Calculated properties

HSE06 (relaxed in HSE06) run on fluorine substituting for oxygen in amorphous indium gallium zinc oxide (In:Ga:Zn = 10:1:1), at an O site originally bonded to Ga at 1.84 Å, In at 2.04 Å, In at 2.14 Å, Fermi level at the conduction band minimum, against ½F2 and ½O2 (remark: a learned potential made the glass; not checked against measurements; one site in one model) finished: formation energy of the defect in the +1 charge state = -0.98 eV
PBEsol run on interstitial O at the coincidence interface of RuAl(110) with Si-terminated 3C-SiC(111), one solute atom per 1.64 nm², matched at 13:20 surface cells, rotated by 16.1°, SiC strained by 0.8% and -1.3% (remark: the same calculation in r2SCAN missed its lab check; an idealized interface, with no sites tried inside the SiC) finished: Rice-Wang change in work of separation per solute atom, solute on the RuAl fracture surface (negative if embrittling) = -0.01 eV
ωB97M-V//r²SCAN+rVV10 run on amorphous SiO2 dried to 1.4 free OH per nm², with strained Si atoms exposed, inhibitor layer of (dimethylamino)trimethylsilane (bound by SiMe3(NMe2) → SiC3H9* + C2H6N*, opening a bond of the surface), 1.45 nm² cell (remark: r2SCAN+rVV10 missed its lab check on layers' densities and losses; one more molecule would fit; one patch of a glass that a learned potential made; the slab has a lower form) finished: mean reaction energy of the molecules added between 0 and 0.7 per nm² = -3.63 eV, mean reaction energy of the molecules added between 0.7 and 1.4 per nm² = -1.77 eV
B2GP-PLYP-D3(BJ)//ωB97X-D3(BJ) run on gaseous SiH2FCl, name: chlorofluorosilane (remark: the ion is at best metastable) finished: EA_ad = -0.23 eV
r²SCAN+rVV10 run on F-terminated m-HfO2(-111) (18.3 F nm⁻²), reaction Hf* + 4 F* + Hhfac(g) → Hf vacancy + HfF3(hfac)(g) + HF(g) at a top Hf atom (originally bonded to already come out onto the surface, 6.3 Å from its site, and has 6 F), in a rebuilt form of the surface, 1.31 nm² cell (remark: this method missed its lab check on which materials etch; the surface has many rebuilt forms, and lower ones may exist; the surface is metastable, as it has a lower form) finished: overall reaction energy per atom removed = 2.72 eV
transition-state theory with Eckart tunneling on PBE0-D3(BJ)//ωB97X-D3(BJ) run on homogeneous gas-phase protolytic reaction between SiH2Cl2 and HCOOH producing SiH2ClOCHO and HCl (remark: the same calculation in ωB97M-V missed its lab check on rates) finished: base-10 logarithm of the limiting high-pressure rate constant k_∞ in cm³ molecule⁻¹ s⁻¹ at 100 °C = -23.2, base-10 logarithm of the limiting high-pressure rate constant k_∞ in cm³ molecule⁻¹ s⁻¹ at 200 °C = -21.4, base-10 logarithm of the limiting high-pressure rate constant k_∞ in cm³ molecule⁻¹ s⁻¹ at 300 °C = -20.2, base-10 logarithm of the limiting high-pressure rate constant k_∞ in cm³ molecule⁻¹ s⁻¹ at 400 °C = -19.3
ωB97M-V//r²SCAN+rVV10 run on amorphous Al2O3 film surface with an areal OH density of 7.2/nm², reaction O-H* + Ru(C6H6)(chd) → O-Ru(C6H6)(chd·H)* (Ru(C6H6)(chd) = (benzene)(1,3-cyclohexadiene)ruthenium), 1.11 nm² cell (remark: r2SCAN+rVV10 missed its lab check on barriers; a lower path may exist; includes a surface proton's move; one patch of a glass that a learned potential made; other bonds change too; the slab has a lower form) finished: E_TS − E_IS, with the adsorbed state as initial state (IS) = 0.86 eV
r²SCAN run on non-crystalline In-Ga-Zn oxide with In, Ga and Zn in a 3:1:1 molar ratio (remark: a learned potential made the glass) finished: mean Bader charge on In = 1.94 e, mean Bader charge on Ga = 1.94 e, mean Bader charge on Zn = 1.31 e, mean Bader charge on O = -1.29 e
ωB97M-V without VV10//ωB97X-D3(BJ) run on gaseous AsOCl, name: chlorooxoarsenic finished: permanent electric dipole moment = 2.86 D
HSE06 on r²SCAN geometries run on amorphous In-Ga-Zn oxide (In:Ga:Zn = 1:3:6), Zn atom (bonded to 4 O at 1.93 to 2.07 Å), defect-free, quenched sample 1 (remark: such values missed their lab check; a learned potential made the glass) finished: ⁶⁷Zn NQCC (C_Q) = -18.2 MHz
HSE06 run on beta-silicon nitride (P63/m), Ti replacing Si, charge -2, spin 1, about Cs symmetry, nucleus: Si with 4 N at 1.67 to 1.76 Å, 3.32 Å from the atom with the most spin, mean of 2 alike finished: Voronoi atomic spin population ρ = 0.006 electrons, spin-up minus spin-down s occupation in the atom's PAW sphere = 0.003 electrons, p contribution to the site's PAW-sphere spin magnetisation = 0.002 electrons, integrated d spin density inside the atomic PAW sphere = 0.001 electrons
ωB97X-D3(BJ) run on exit-channel complex of the gas-phase Ga(CH3)3 + Al(CH3)2Cl → Ga(CH3)2Cl + Al(CH3)3 ligand exchange, singlet finished: length of the Ga–C bond that is cleaved in the reaction = 2.16 Å, Mayer bond order of the reaction's scissile Ga–C bond = 0.58, length of the Al–Cl bond that is cleaved in the reaction = 2.27 Å, Mayer bond order of the reaction's scissile Al–Cl bond = 0.69, r_Ga–Cl (bond formed during the reaction) = 2.40 Å, MBO(Ga–Cl) for the bond formed during the reaction = 0.46
r²SCAN-D4//ωB97X-D3(BJ) run on dissociative ionization of gaseous ZrCl2I into ZrCl2 + I⁺ + 2 e⁻ by electron impact (remark: not checked against measurements; includes a large, rough spin-orbit shift) finished: 0 K thermochemical limit for the reaction = 14.18 eV
PBE0-D3(BJ)//ωB97X-D3(BJ) run on reactant complex of the gas-phase ligand exchange NiCp2 + AlCl3 → NiCpCl + AlCpCl2, triplet (remark: not checked against measurements) finished: enthalpy change from the free reactants at 298 K = -40.7 kJ mol⁻¹
PBEsol run on cobalt (Fm-3m), vacancy (remark: the same calculation in RPBE missed its lab check) finished: isotropic elastic dipole (positive for lattice expansion) = -5.1 eV
transition-state theory with Eckart tunneling on PW6B95-D3(BJ)//ωB97X-D3(BJ) run on homogeneous gas-phase protolytic reaction between RhCl(PF3)2 and HCOOH producing Rh(HCOO)(PF3)2 and HCl (remark: the same calculation in ωB97M-V missed its lab check on rates; overstated, as the saddle lies below the reactants) finished: base-10 logarithm of the limiting high-pressure rate constant k_∞ in cm³ molecule⁻¹ s⁻¹ at 100 °C = -11.9, base-10 logarithm of the limiting high-pressure rate constant k_∞ in cm³ molecule⁻¹ s⁻¹ at 200 °C = -12.6, base-10 logarithm of the limiting high-pressure rate constant k_∞ in cm³ molecule⁻¹ s⁻¹ at 300 °C = -13.0, base-10 logarithm of the limiting high-pressure rate constant k_∞ in cm³ molecule⁻¹ s⁻¹ at 400 °C = -13.3
r²SCAN+rVV10 run on polar orthorhombic (Pca21) HfO2 with Sc on 6.25% of the cation sites, compensating vacancies on 1.56% of the O sites and uncompensated vacancies on 3.12% of the O sites, stress-free, one quasi-random Hf30Sc2O61 cell, single domain, axis 1 the long one and 3 along the polarization as counted from fluorite finished: clamped-ion piezoelectric coefficient e33 = 0.57 C m⁻², piezoelectric tensor component e33, internal-displacement contribution = -2.08 C m⁻², C33 (clamped-ion) = 436 GPa
HISS + transition-state theory with r²SCAN prefactors run on an O vacancy in amorphous In-Ga oxide (In:Ga = 1:2), 180-atom sample no. 1 (remark: a learned potential made the glass; not checked against measurements; a lower path may be missing) finished: effective activation energy of defect diffusion, charge state +2, 100 to 400 °C = 1.63 eV, log10 D_0 (cm²/s), q = +2, 100–400 °C = 0.4
scalar-relativistic r²SCAN run on isolated system of one neutral helium atom and one neutral calcium atom, lowest electronic state found, spin-unrestricted finished: net number of unpaired electrons at 2 Å = 0.00, net number of unpaired electrons at 2.2 Å = 0.00, net number of unpaired electrons at 2.4 Å = 0.00, net number of unpaired electrons at 2.6 Å = 0.00, net number of unpaired electrons at 2.8 Å = 0.00, net number of unpaired electrons at 3 Å = 0.00
PBE0-D3(BJ) run on the gas-phase reaction Zr(NEtMe)(OMe)3 → Zr(NHMe)(OMe)3 + C2H4 finished: absolute wavenumber of the transition state's imaginary normal mode = 920 cm⁻¹, C···H separation in the TS structure for the bond undergoing scission = 1.724 Å, N···C separation in the TS structure for the bond undergoing scission = 1.539 Å, N-H distance of the forming bond at the TS = 1.144 Å
HSE06 run on O vacancy near an interface of the HfO2/SiO2/Si(110) stack, 0.6 Å into the amorphous SiO2 from interface 2, the first interface of SiO2 with HfO2, at a site bonded to 2 Hf + 1 Si (remark: one site in one model; not converged with the cell's size; this method missed its lab check) finished: defect level (+2/0) above E_V of silicon = 0.96 eV, depth of the (+2/0) transition level below the Si conduction band edge = 0.16 eV, (+2/0) charge transition level above the VBM of amorphous SiO2 = 4.66 eV, E_C − E_t (+2/0, a-SiO2) = 2.81 eV, (+2/0) charge transition level above the VBM of amorphous HfO2 = 3.82 eV, E_C − E_t (+2/0, a-HfO2) = 1.74 eV
r²SCAN-D4/SMD//B3LYP-D4 run on OH⁻-mediated Ga–As bond scission in the GaAs model cluster Ga(OH)2(H2O)-AsH2 in water, 1 further explicit water, etchant at 1 mol/L, hydrolysis (remark: this method missed its lab check; includes the metal's uptake of water; the metal may hold too few waters; with so few waters the separated reactants lie too high, so the etchant seems too reactive) finished: reactant-complex free energy at 25 °C, referenced to the free reactants = -72.8 kJ mol⁻¹, relative Gibbs free energy of TS1 (Ga-O bond making, Ga-As bond breaking, 25 °C, separated reactants = 0) = 17.8 kJ mol⁻¹, Gibbs energy of the intermediate relative to the separated reactants (with the bond broken and no new group other than water on the metal, 25 °C) = -2.6 kJ/mol, relative free energy of the product complex (PC) at 25 °C, with the sum of the isolated reactants set to zero = -67.8 kJ mol⁻¹
HSE06 on r²SCAN geometries run on a-In-Zn-O (cation ratio In:Zn = 1:5), Zn atom (bonded to 4 O at 1.89 to 2.01 Å), defect-free, quenched sample 2 (remark: such values missed their lab check; a learned potential made the glass) finished: ⁶⁷Zn NQCC (C_Q) = -22.9 MHz
LAK ΔSCF on r²SCAN geometries run on a-Al2O3 between two TiN(001) contacts (5.2 extra O/nm²), Al atom (bonded to 4 O at 1.72 to 1.92 Å; 2.7 Å from the defect's centre; 5.3 Å into the amorphous Al2O3 from the electrode's outer plane) at an O vacancy (3.8 Å into the amorphous Al2O3 from the electrode's outer plane) in a stack (remark: atoms' shifts narrowly missed their lab check; one small model of the interface; the stack has a lower, rebuilt form; the frozen core made Al's shifts 12% off in test molecules) finished: defect-induced shift in the Al 2p binding energy of the same atom = 0.62 eV
r²SCAN+rVV10 run on Mo(CO)6 adsorbed on bare NiSi(010), in the setting Pnma, whose b is the shortest axis, coverage 0.89 per nm², intact (remark: the thin slab distorts; the surface is metastable, as it has a lower form; at best metastable, as a reacted form is lower in r2SCAN+rVV10; a bond of the surface opens) finished: shortest Mo(adsorbate)-Ni(surface) bond length = 2.80 Å, shortest C(adsorbate)-Ni(surface) bond length = 1.84 Å, shortest C(adsorbate)-Si(surface) bond length = 1.83 Å, shortest O(adsorbate)-Si(surface) bond length = 1.71 Å, largest Mo-C bond length change upon adsorption = 0.227 Å, largest C-O bond length change upon adsorption = 0.214 Å
r²SCAN+rVV10//rev-vdW-DF2 run on the reaction Al(EtCp)* → Al* + (EtCp)* on Al/Co-terminated CoAl(110) (remark: the same calculation in rev-vdW-DF2 missed its lab check; DFT didn't follow the whole path; the slab's lower magnetic state isn't used) finished: activation barrier relative to the adsorbed reactant = 1.08 eV, transition-state energy relative to the gas-phase reactant = -2.62 eV
CCSD(T)//ωB97X-D3(BJ) run on reaction BHI(g) + e⁻ → BI⁺(g) + H⁻(g) + e⁻ (remark: not checked against measurements) finished: 0 K thermochemical limit for the reaction = 11.34 eV
rev-vdW-DF2 run on Co/Si-terminated CoSi2(110) with one Si atom in the outermost plane replaced by Ge (remark: this method missed its lab check on pure metals) finished: substitution energy E_sub (Ge on the Si site, elemental solid reference states) = 0.05 eV, segregation energy relative to the equivalent site 3.8 Å below the surface (negative if this site is favored) = -0.65 eV
transition-state theory with Eckart tunneling on ωB97M-V//ωB97X-D3(BJ) run on the gas-phase abstraction GaF3 + H → GaF2 + HF finished: log10(k_∞/k_coll) at 100 °C = -5.3, log10(k_∞/k_coll) at 200 °C = -4.6, log10(k_∞/k_coll) at 300 °C = -4.1, log10(k_∞/k_coll) at 400 °C = -3.7
ωB97M-V without VV10//ωB97X-D3(BJ) run on gaseous Sb(OEt), name: ethoxoantimony finished: permanent electric dipole moment = 1.21 D
DD-PBE0 run on O interstitial in amorphous In-Zn-O (In:Zn = 1:1), at a site where it rests at charge 0 as a peroxide ion, with O bonded to In at 2.19 Å, In at 2.23 Å, In at 2.30 Å, and O bonded to Zn at 1.99 Å, In at 2.27 Å (remark: a learned potential made the glass; not checked against measurements, and a related check on crystals missed; one site in one model; includes a lasting rearrangement of the glass) finished: (0/2−) defect level below the bottom of the conduction band = 1.03 eV, (0/2−) defect level above the top of the valence band = 1.50 eV
ωB97M-V//ωB97X-D3(BJ) run on gas-phase EI fragmentation pathway ZnCl(OH) + e⁻ → [ZnCl]⁺ + OH + 2e⁻ (remark: not checked against measurements) finished: 0 K thermochemical limit for the reaction = 13.00 eV